Computed values

- WMoSi4 (P4/mmm): the Boltzmann equation for a metal (r²SCAN, scaled by Ziman's formula, with PBEsol's spin-orbit correction) r2SCAN Ziman electron-phonon resistivity at 77 K, SOC-corrected where applicable 1.21 μΩ cm
- Bi1 O2 Zr2 (I4/mmm): the Boltzmann equation for a metal (r²SCAN, scaled by Ziman's formula, with PBEsol's spin-orbit correction) r2SCAN Ziman electron-phonon resistivity at 77 K, SOC-corrected where applicable 6.84 μΩ cm
- Hf1 N1 Ti2 (C2/m), spin-orbit: if heavy: the Boltzmann equation for a metal (r²SCAN, scaled by Ziman's formula, with PBEsol's spin-orbit correction) r2SCAN Ziman electron-phonon resistivity at 77 K, SOC-corrected where applicable 7.57 μΩ cm
- Hf2Si (dihafnium silicide) (I4/mcm): the Boltzmann equation for a metal (r²SCAN, scaled by Ziman's formula, with PBEsol's spin-orbit correction) r2SCAN Ziman electron-phonon resistivity at 77 K, SOC-corrected where applicable 3.81 μΩ cm
- Ta1 Tc3 V4 (Im-3m), spin-orbit: if heavy: the Boltzmann equation for a metal (r²SCAN, scaled by Ziman's formula, with PBEsol's spin-orbit correction) r2SCAN Ziman electron-phonon resistivity at 77 K, SOC-corrected where applicable 0.73 μΩ cm
- Sn1 Zn1 Zr6 (Pm-3): the Boltzmann equation for a metal (r²SCAN, scaled by Ziman's formula, with PBEsol's spin-orbit correction) r2SCAN Ziman electron-phonon resistivity at 77 K, SOC-corrected where applicable 12.39 μΩ cm
- YPt2B2C (I4/mmm): the Boltzmann equation for a metal (r²SCAN, scaled by Ziman's formula, with PBEsol's spin-orbit correction) r2SCAN Ziman electron-phonon resistivity at 77 K, SOC-corrected where applicable 7.40 μΩ cm
- Ca1 Ir1 Sn2 (Cmcm): the Boltzmann equation for a metal (r²SCAN, scaled by Ziman's formula, with PBEsol's spin-orbit correction) r2SCAN Ziman electron-phonon resistivity at 77 K, SOC-corrected where applicable 4.97 μΩ cm
- Li3CdTl2 (P4/mmm): the Boltzmann equation for a metal (r²SCAN, scaled by Ziman's formula, with PBEsol's spin-orbit correction) r2SCAN Ziman electron-phonon resistivity at 77 K, SOC-corrected where applicable 4.27 μΩ cm
- Ca1 Ge1 Pt3 (P4mm): the Boltzmann equation for a metal (r²SCAN, scaled by Ziman's formula, with PBEsol's spin-orbit correction) r2SCAN Ziman electron-phonon resistivity at 77 K, SOC-corrected where applicable 2.37 μΩ cm
- La2 Th3 (R-3m): the Boltzmann equation for a metal (r²SCAN, scaled by Ziman's formula, with PBEsol's spin-orbit correction) r2SCAN Ziman electron-phonon resistivity at 77 K, SOC-corrected where applicable 20.43 μΩ cm
- Hf6 Ni1 Te2 (P-62m): the Boltzmann equation for a metal (r²SCAN, scaled by Ziman's formula, with PBEsol's spin-orbit correction) r2SCAN Ziman electron-phonon resistivity at 77 K, SOC-corrected where applicable 7.88 μΩ cm